a mean-field microkinetic model on optB88-vdW//rev-vdW-DF2 (worse than guessing on published processes) run on thermal ALD of ruthenium films on Ru(0001) from the amidinate precursor Ru(Me-amd)2(CO)2 with (CH3)3CNH2 as the second reactant, doses: 10 Pa for 2 s then 100 Pa for 10 s, with 5 s purges, Me-amd: N,N'-dimethylacetamidinate (remark: this model missed its lab check; the model has no sink for the precursor's carbon, so any that stays limits growth; no growth of Ru, with solid C favoured; that may be false, as this functional puts deposition too far uphill) finished: net Ru growth per cycle (100 °C) = 0.00 atoms/nm², net Ru growth per cycle (200 °C) = 0.00 atoms/nm², net Ru growth per cycle (300 °C) = 0.00 atoms/nm², net Ru growth per cycle (400 °C) = 0.00 atoms/nm²